Computed values

Q: What does LDA give for TaWSe₃Te (P3m1) (shear strain of +1.5% between the [0001] and [11̄00] directions)?
A: The density of electronic states g(E) within roughly 0.2 eV on either side of the Fermi level is 0.685 states/eV per atom, the energy relative to the unstrained structure is 0.213 meV atom⁻¹ and the shear stress component is 0.211 GPa.

Task: estimate the PBEsol result for YRuAl (P6̄2m) (remark: without LO-TO splitting).
Answer: ω_max(Γ) 326 1/cm

Task: estimate the optB86b-vdW result for ordered Mo₀.₇₅W₀.₂₅C (Cm) (remark: doubtful: it includes the strain energy of another functional's geometry).
Answer: formation energy referenced to the Cmcm phases of WC and MoC -4.130 meV atom⁻¹

Q: What does r2SCAN+D3(BJ)-ATM give for BaCdBO₃F (P6̄) (constrained to the BaZnBO₃F lattice) (remark: without LO-TO splitting)?
A: The ω_max(Γ) is 1314 1/cm.